GGA-PBEsol gives CsCl-type LuCd (Pm-3m) a logarithmically averaged phonon energy ħω_log of 9.7 meV and an electron–phonon coupling constant times mean square phonon energy of 40 meV². r²SCAN predicts that hexagonal WMnP2 (No. 194) has a maximum local moment m_max of 2.71 Bohr magnetons, a magnetic polarization J of 0.00 T, a Fermi-level spin polarization magnitude of 0.0 % and an energetic preference for ferromagnetism over the lowest-lying alternative ordering of -31 meV per magnetic atom. r2SCAN+rVV10, from the Fermi surface predicts that orthorhombic RbK2PtGe4 (No. 59) has a mean intraband plasma frequency of 3.11 eV. r2SCAN+D4 gives AlSbI5 (P-1) a net spin moment of 0.00 μB per atom. the Bethe-Salpeter equation (on r2SCAN's bands) gives orthorhombic Li3PO2S2 (No. 29) (gap: G0W0) a Bethe-Salpeter binding energy E_b of the first singlet exciton of 1.139 eV, an energy of the first bright exciton relative to the lowest singlet exciton of 30 meV, a splitting between the lowest singlet and the first non-dark singlet of 15 meV, a total oscillator strength per unit volume of the lowest-energy bright exciton of 0.12 per nm³, a lowest bright exciton oscillator strength for optimally polarised light of 0.4 per nm³ and an exciton singlet–triplet splitting of 517.6 meV. r²SCAN gives ThRuSi3 (I4mm) a mean linear thermal expansion coefficient at 300 K within the full quasi-harmonic approximation (r2SCAN) of 8.4 ×10⁻⁶ K⁻¹ and a magnitude of negative relative to positive mode contributions to the thermal expansion coefficient at 300 K (r2SCAN) of 0.0 %. r2SCAN+rVV10, averaged at 300 K predicts that BaSrPb (Pnma) has a mean hole effective mass m_h* of 0.26 m_0. r²SCAN gives cubic ScTi3CN3 (No. 221) a cell volume per atom of 10.0 Å3/atom.